DFT results

Li3CuAgO4 (Cm) / PBEsol (remark: doubtful: the cell and its end members may not have kept one structure) / energy of mixing ΔE_mix (reference states: Li3Cu2O4 and Li3Ag2O4, both in space group C2/m) 12.14 meV atom⁻¹